Calculated properties

When the elementary step CH3NHCH* + * → CH3NHC* + H* on Ru(10-11) is calculated with harmonic transition-state theory on optB88-vdW//rev-vdW-DF2 (remark: the same calculation in rev-vdW-DF2 missed its lab check on barriers), the log10 of the forward rate constant in s⁻¹ (200 °C) is 10.0, the log10 of the forward rate constant in s⁻¹ (300 °C) is 10.7, the log10 of the forward rate constant in s⁻¹ (400 °C) is 11.1 and the log10 of the backward rate constant in s⁻¹ (300 °C, per site at unit coverages) is 4.4.
When the surface reaction TiF4* + AlCl3* → AlCl3F* + TiF3* on the Al-terminated γ-TiAl(110) surface is calculated with harmonic transition-state theory on RPBE//rev-vdW-DF2, the log10 of the forward rate constant in s⁻¹ (200 °C, per site at unit coverages) is 2.5, the log10 of the forward rate constant in s⁻¹ (300 °C, per site at unit coverages) is 4.3 and the log10 of the forward rate constant in s⁻¹ (400 °C, per site at unit coverages) is 5.5.
When the reaction MoO2(NH2)Cl2* → MoO2Cl2* + NH2* on Mo/N-terminated β-Mo2N(001) is calculated with harmonic transition-state theory on optB88-vdW//rev-vdW-DF2 (remark: the same calculation in rev-vdW-DF2 missed its lab check on barriers), the log10 of the forward rate constant in s⁻¹ (200 °C) is 7.7, the log10 of the forward rate constant in s⁻¹ (300 °C) is 8.7, the log10 of the forward rate constant in s⁻¹ (400 °C) is 9.3 and the log10 of the backward rate constant in s⁻¹ (300 °C, per site at unit coverages) is 2.8.
When the reaction Rh(acac)3* → Rh(CH3C(O)CHC(CH2)O)(acac)2* + H* on Rh(111) precovered with 15.9 Si per nm² (1.57 nm² cell, acac: acetylacetonate) is calculated with harmonic transition-state theory on optB88-vdW//rev-vdW-DF2 (remark: the same calculation in rev-vdW-DF2 missed its lab check on clean surfaces' barriers), the log10 of the forward rate constant in s⁻¹ (200 °C) is -4.1, the log10 of the forward rate constant in s⁻¹ (300 °C) is -1.3, the log10 of the forward rate constant in s⁻¹ (400 °C) is 0.6, the log10 of the backward rate constant in s⁻¹ (300 °C, per site at unit coverages) is -10.6 and the log10 of the reaction probability per collision from the gas (300 °C) is -13.2.
When the reaction ZrCp2* → Zr(Cp)* + (Cp)* on Si-terminated ZrSi2(021) (axes c < a < b) is calculated with harmonic transition-state theory on r2SCAN+rVV10//rev-vdW-DF2 (remark: the same calculation in rev-vdW-DF2 missed its lab check on barriers; DFT didn't follow the whole path), the log10 of the forward rate constant in s⁻¹ (200 °C) is 0.5, the log10 of the forward rate constant in s⁻¹ (300 °C) is 2.8, the log10 of the forward rate constant in s⁻¹ (400 °C) is 4.5 and the log10 of the backward rate constant in s⁻¹ (300 °C, per site at unit coverages) is 0.2.
When the reaction CHCHCHCCH* → CHCHCCH* + CH* on Ni/Si-terminated NiSi(010) (axes b < a < c) is calculated with harmonic transition-state theory on optB88-vdW//rev-vdW-DF2 (remark: the same calculation in rev-vdW-DF2 missed its lab check on barriers), the log10 of the forward rate constant in s⁻¹ (200 °C) is -0.8, the log10 of the forward rate constant in s⁻¹ (300 °C) is 1.6, the log10 of the forward rate constant in s⁻¹ (400 °C) is 3.3 and the log10 of the backward rate constant in s⁻¹ (300 °C, per site at unit coverages) is -1.5.
When SiICH2CHCH2* dissociation to CH2CHCH2* + SiI* on NiSi2(111)-Si is calculated with harmonic transition-state theory on RPBE//rev-vdW-DF2 (remark: no saddle, as the path falls straight to the products), the log10 of the forward rate constant in s⁻¹ (200 °C) is 8.5, the log10 of the forward rate constant in s⁻¹ (300 °C) is 9.5, the log10 of the forward rate constant in s⁻¹ (400 °C) is 10.2 and the log10 of the backward rate constant in s⁻¹ (300 °C, per site at unit coverages) is 11.9.
We ran harmonic transition-state theory on r2SCAN+rVV10//rev-vdW-DF2 on the elementary step Al(N(CH3)2)Br* → N(CH3)2* + AlBr* on Al3Ti(110) (Al termination) (remark: the same calculation in rev-vdW-DF2 missed its lab check on barriers) and found that its log10 of the forward rate constant in s⁻¹ (200 °C) is 2.3, its log10 of the forward rate constant in s⁻¹ (300 °C) is 4.2, its log10 of the forward rate constant in s⁻¹ (400 °C) is 5.6 and its log10 of the backward rate constant in s⁻¹ (300 °C, per site at unit coverages) is 8.1.